Calculated properties

DFT-PBEsol run on LiTaO3 (space group P-1) finished: static dielectric constant = 13.2 [measured: LiTaO3 (R3c): static permittivity = 42 (single crystal, for X112°-Y SAW cut)]
DFT-PBEsol run on tetragonal Sr₂Ca₂Bi₂S (space group I4/mmm, tetragonal), ε_[001] = -1.5%, uniaxial finished: volume = 32.5 Å³/atom
PET-OMAD-S (machine-learned potential) run on tetragonal Ti₂Rh (space group I4/mmm, tetragonal), under biaxial strain of -3.6% in the (001) plane, other dimensions fixed (remark: without LO-TO splitting) finished: highest zone-center phonon = 369 cm-1
DFT (r2SCAN) run on triclinic CaMgTl₂BrCl₅ (space group P1, triclinic), P = 3 GPa finished: volume = 25.5 Å³/atom
hybrid DFT (HSE06) run on Ag2GaBO4 (space group I-4), +0.75% biaxial strain in the (001) plane finished: strain normal to the (001) plane = -1.181 %
AM05 run on cubic LiTiRhSi (space group F-43m, cubic) finished: Poisson's ratio (Hill average) = 0.262, longitudinal speed of sound in a polycrystal = 7.023 km/s, transverse speed of sound in a polycrystal = 3.990 km/s, elastic Debye temperature = 562.4 K
HSEsol run on CrNiP (space group P-62m) finished: calculated band gap = 0.00 eV
r2SCAN+D3(BJ) run on InGaO3 (space group Cmc21), -1.5% uniaxial strain along [100] finished: lattice constant a = 3.211 Å, lattice constant b = 14.86 Å, lattice constant c = 5.160 Å, density = 6.273 g/cm³, mean distance to the nearest neighbour = 1.906 Å, shortest distance from Ga to its first shell of neighbours = 1.803 Å
MGGAC run on GaAl5N5P (space group P3m1), +2% biaxial strain in the (0001) plane finished: density of states within about 0.4 eV of the Fermi level = 0.027 states/eV per atom
PET-OMat-S+D3(BJ) (machine-learned potential) run on orthorhombic HgZn₂TeSe₂ (space group Imm2, orthorhombic) finished: volume = 26.6 Å³/atom
Hartree-Fock+SOC run on tetragonal AgLiHgSiTe₄ (space group I-4, tetragonal) finished: volume = 34.3 Å³/atom
PET-MAD-S 1.6 (machine-learned potential) run on Ta3SnPb2Se6 (space group P-62m) finished: formation energy = -0.74 eV/atom